| Compound | Symmetry | Functional | Result |
|---|---|---|---|
| CsIO6Pb | P312, no. 149 | r2SCAN+rVV10 | atomic volume 19.0 Å³/atom |
| CeHN | R-3m, no. 166 | DFT (r2SCAN) | calculated electronic band gap 1.30 eV |
| BaAgCuS2 | I-4m2 | DFT (r2SCAN) | E_form -1.01 eV atom⁻¹ |
| LaBiO2Te | I4mm | r2SCAN+D4, harmonic | lowest optical phonon frequency ω_opt(Γ) in r2SCAN (< 0 if imaginary) 45 cm-1; max. phonon frequency at q = 0 (r2SCAN, without NAC) 413 cm-1; r2SCAN minimum phonon frequency ω_min over cell-doubling modes (< 0 if imaginary) 13 cm-1; largest-magnitude imaginary frequency in the r2SCAN phonon spectrum (shown as negative, 0 if none) 0 cm-1; highest phonon frequency calculated with r2SCAN 510 cm-1; first moment of the normalized r2SCAN phonon density of states 201 cm-1 |